Computed values

Q: What does DFT-r2SCAN give for LaNiGa2 (space group R-3m)?
A: The reflectance (450 nm) is 47 %, the reflectance (550 nm) is 45 %, the reflectance (633 nm) is 50 % and the reflectance (650 nm) is 50 %.

Task: estimate the DFT-r2SCAN result for Sc₅Ru₄In (space group P4/mmm, No. 123).
Answer: reflectance (450 nm) 42 %, reflectance (550 nm) 48 %, reflectance (633 nm) 44 % and reflectance (650 nm) 43 %

Q: What does DFT-r2SCAN give for Ca₃RhAg₂ (space group Cmmm, No. 65)?
A: The reflectance (450 nm) is 59 %, the reflectance (550 nm) is 66 %, the reflectance (633 nm) is 70 % and the reflectance (650 nm) is 71 %.

Task: estimate the DFT-r2SCAN result for La₂NiSi (space group Amm2, No. 38).
Answer: reflectance (450 nm) 48 %, reflectance (550 nm) 55 %, reflectance (633 nm) 56 % and reflectance (650 nm) 56 %

Q: What does DFT-r2SCAN give for La₄Zn (space group I4/mmm, No. 139)?
A: The reflectance (450 nm) is 67 %, the reflectance (550 nm) is 63 %, the reflectance (633 nm) is 62 % and the reflectance (650 nm) is 63 %.

Task: estimate the DFT-r2SCAN result for LaRe2Si2 (space group Imma).
Answer: reflectance (450 nm) 50 %, reflectance (550 nm) 49 %, reflectance (633 nm) 49 % and reflectance (650 nm) 50 %

Q: What does DFT-r2SCAN give for Pd7InP2 (space group I4/mmm)?
A: The reflectance (450 nm) is 49 %, the reflectance (550 nm) is 59 %, the reflectance (633 nm) is 62 % and the reflectance (650 nm) is 62 %.

Task: estimate the DFT-r2SCAN result for YSc₄ (space group I4/mmm, No. 139).
Answer: reflectance (450 nm) 43 %, reflectance (550 nm) 46 %, reflectance (633 nm) 51 % and reflectance (650 nm) 52 %

Q: What does r2SCAN+rVV10 give for 1T-Nb2CS2 (space group P-3m1)?
A: The reflectance (450 nm) is 39 %, the reflectance (550 nm) is 35 %, the reflectance (633 nm) is 30 % and the reflectance (650 nm) is 30 %.

Q: What does DFT-r2SCAN give for PtAu₅Zn₆ (space group Immm, No. 71)?
A: The reflectance (450 nm) is 55 %, the reflectance (550 nm) is 64 %, the reflectance (633 nm) is 83 % and the reflectance (650 nm) is 85 %.

Task: estimate the DFT-r2SCAN result for Ba₂SnSbO₆ (space group Fm3̄m, No. 225).
Answer: reflectance (450 nm) 5 %, reflectance (550 nm) 1 %, reflectance (633 nm) 9 % and reflectance (650 nm) 14 %

Q: What does DFT-r2SCAN give for LaNi₂Ag₃ (space group P6/mmm, No. 191)?
A: The reflectance (450 nm) is 57 %, the reflectance (550 nm) is 59 %, the reflectance (633 nm) is 63 % and the reflectance (650 nm) is 62 %.

Q: What does r2SCAN+U give for VO2Te (space group C2/m)?
A: The reflectance (450 nm) is 58 %, the reflectance (550 nm) is 59 %, the reflectance (633 nm) is 60 % and the reflectance (650 nm) is 60 %.

Q: What does DFT-r2SCAN give for Y₃Ir₂Si₄ (space group C2/m, No. 12)?
A: The reflectance (450 nm) is 38 %, the reflectance (550 nm) is 44 %, the reflectance (633 nm) is 52 % and the reflectance (650 nm) is 53 %.

Q: What does DFT-r2SCAN give for Zr₂TiAuN (space group P4/mmm, No. 123)?
A: The reflectance (450 nm) is 52 %, the reflectance (550 nm) is 53 %, the reflectance (633 nm) is 52 % and the reflectance (650 nm) is 52 %.

Q: What does r2SCAN+rVV10 give for MgSnBi₂ (space group I4̄2d, No. 122)?
A: The reflectance (450 nm) is 42 %, the reflectance (550 nm) is 38 %, the reflectance (633 nm) is 35 % and the reflectance (650 nm) is 35 %.

Q: What does DFT-r2SCAN give for Yb2BeSi3 (space group Fmmm)?
A: The reflectance (450 nm) is 43 %, the reflectance (550 nm) is 44 %, the reflectance (633 nm) is 43 % and the reflectance (650 nm) is 42 %.

Task: estimate the DFT-r2SCAN result for Ba2Ag3InGe4 (space group P-4m2).
Answer: reflectance (450 nm) 49 %, reflectance (550 nm) 47 %, reflectance (633 nm) 45 % and reflectance (650 nm) 44 %

Q: What does DFT-r2SCAN give for Cu₄Zn₈In (space group I4/mmm, No. 139)?
A: The reflectance (450 nm) is 80 %, the reflectance (550 nm) is 79 %, the reflectance (633 nm) is 81 % and the reflectance (650 nm) is 81 %.

Q: What does DFT-r2SCAN give for Nb2W3Mo (space group Cmmm)?
A: The reflectance (450 nm) is 55 %, the reflectance (550 nm) is 56 %, the reflectance (633 nm) is 60 % and the reflectance (650 nm) is 61 %.

Task: estimate the DFT-r2SCAN result for Mg3Au2In (space group P4/mmm).
Answer: reflectance (450 nm) 80 %, reflectance (550 nm) 86 %, reflectance (633 nm) 89 % and reflectance (650 nm) 90 %

Task: estimate the DFT-r2SCAN result for Y2Ni4GeAs3 (space group P-4m2).
Answer: reflectance (450 nm) 46 %, reflectance (550 nm) 48 %, reflectance (633 nm) 48 % and reflectance (650 nm) 48 %

Task: estimate the DFT-r2SCAN result for Gd₂CBr (space group P6₃/mmc, No. 194).
Answer: reflectance (450 nm) 29 %, reflectance (550 nm) 22 %, reflectance (633 nm) 23 % and reflectance (650 nm) 23 %

Q: What does DFT-r2SCAN give for Sr₃AgAl₃Ge₂ (space group P6̄2m, No. 189)?
A: The reflectance (450 nm) is 54 %, the reflectance (550 nm) is 60 %, the reflectance (633 nm) is 59 % and the reflectance (650 nm) is 58 %.